[HSE06] PbSnTe2 (R-3m), (11-20) surface, 6.7 Å film: calculated energy gap = 0.0 eV
[HSE06] FrAt (Pm3̄m, no. 221), (110) surface, thickness t = 9.9 Å: average distance from each atom to its closest neighbor = 4.119 angstrom, extent of the slab's atomic coordinates along the surface normal = 6.761 angstrom, separation of the closest pair of atoms = 4.091 angstrom
[PBEsol] Y₂CN₂O₂ (P6₃/mmc, no. 194), B incorporated on the C sublattice, sublattice concentration 1/6: total spin magnetic moment of the cell = 1 Bohr magnetons, largest on-site spin moment = 0.167 Bohr magnetons
[HSE06] Au-Ag-Sn compound AuAg₄Sn (Pm, no. 6): DOS within ~0.4 eV of EF = 0.211 states/eV per atom
[N12] zirconium tantalum germanide (Zr₂TaGe₂) (P4/mbm, no. 127), (101) surface, thickness t = 9.9 Å (remark: doubtful: it includes the strain energy of another functional's geometry): surface energy σ = 2.5 J/m2
[r²SCAN] hafnium gold nitride (HfAuN) (Pmmn, no. 59): a = 3.715 angstrom, b = 4.025 angstrom, lattice parameter c = 6.403 angstrom, crystal density = 13.51 g/cm3, average distance from each atom to its closest neighbor = 2.323 angstrom, separation of the closest pair of atoms = 2.115 angstrom
[PBEsol] bismuth tantalum oxide (Bi₃TaO₇) (C222₁, no. 20), W incorporated on the Ta sublattice, sublattice concentration 1/4 (remark: doubtful: differences from other cells or methods may come from unequal k-meshes, smearings or other settings): largest on-site spin moment = 0.323 Bohr magnetons
[MS-PBEl] Ga₂Al₃N₃P₂ (R3m, no. 160), S incorporated on the P sublattice (next to 1 Al and 3 Ga), sublattice concentration 1/8 (remark: doubtful: it includes the strain energy of another functional's geometry): ΔE_sub = -0.4 eV
[vdW-DF-cx] Fe-Rh-In compound FeRh₂In (Fm3̄m, no. 225): net spin moment = 1.1 μB/atom
[r²SCAN] copper mercury tin telluride (Cu₂HgSnTe₄) (I4̄2m, no. 121), Cr incorporated on the Sn sublattice, sublattice concentration 1/4 (remark: doubtful: the moment doesn't fit the electron count, so bands are partly filled on this k-mesh): calculated HOMO-LUMO energy gap ΔEHL = 0.000 eV
[PBEsol] Sc₄SbBi₃ (P2/c, no. 13), Pb incorporated on the Sc sublattice (next to 5 Bi and 1 Sb), Pb doping level: 12.5%: DOS within ~0.4 eV of EF = 0.317 states/eV per atom
[r²SCAN] copper zinc aluminum selenide (Cu₂ZnAlSe₄) (I4̄2m, no. 121), neutral Zn-on-Se antisite, 32-atom simulation cell: average outward breathing displacement of the defect's nearest neighbours = 0.306 angstrom, largest host-atom relaxation distance = 0.534 angstrom
[r²SCAN] titanium vanadium aluminum nitride (Ti₃VAl₂N₂) (P3m1, no. 156), (112̄0) surface, thickness t = 7.3 Å: average distance from each atom to its closest neighbor = 2.161 angstrom, extent of the slab's atomic coordinates along the surface normal = 5.937 angstrom, separation of the closest pair of atoms = 1.880 angstrom
[r²SCAN] Ba-Sr-In compound BaSrIn (F4̄3m, no. 216), (110) surface, thickness t = 5.8 Å: E_vac − EF = 2.5 eV
[HSE06] In₂Al₄N₃P₃ (P3m1, no. 156), neutral Al monovacancy (site 3 of 4), 48-atom simulation cell (remark: doubtful): total spin magnetic moment of the cell = 0.500 Bohr magnetons, largest on-site spin moment = 0.062 Bohr magnetons
[PBEsol] scandium phosphide (Sc₃P) (Pnma, no. 62): E_f = -0.9 eV/atom
[HISS] Zr-Ti-Cu compound ZrTiCu (P4/nmm, no. 129), (100) surface, thickness t = 6.1 Å: DOS within ~0.2 eV of EF = 0.786 states/eV per atom
[OFR2] Ba2SnBiO6 (Fm-3m): E_f = -2.1 eV/atom
[r²SCAN] titanium ruthenium nickel antimonide (Ti₂RuNiSb₂) (I4̄2d, no. 122), (110) surface, thickness t = 10.6 Å: VBM depth below vacuum = 4.3 eV
[PBEsol] ruthenium iridium silicide (RuIr₃Si₂) (Pmc2₁, no. 26), Fe incorporated on the Ir sublattice (next to 6 Ir, 2 Ru and 5 Si), sublattice concentration 1/12: DOS within ~0.4 eV of EF = 0.597 states/eV per atom, spin polarization ratio near the Fermi energy = -7.50 %, total spin magnetic moment of the cell = 1.303 Bohr magnetons, largest on-site spin moment = 1.218 Bohr magnetons
[LDA] keatite (SiO₂) (remark: doubtful: it includes the strain energy of another functional's geometry): E_f = -3.2 eV/atom; vs measured: SiO2 (phase not stated): formation enthalpy = -910.9 kJ/mol (298 K)
[LDA] TiBrCl (Cm, no. 8) (remark: doubtful: it includes the strain energy of another functional's geometry): enthalpy of mixing ΔH_mix from the R3m end members TiCl₂ and TiBr₂ = 5.105 meV per atom
[HISS] Mg-Y-Cu compound Mg₃YCu₃ (P6₃/m, no. 176), (0001) surface, thickness t = 4.4 Å: calculated energy gap = 0.0 eV
[r²SCAN] calcium silver gallium nitride (Ca₂AgGaN) (P2₁/m, no. 11): average volume per atom = 20 Å³/atom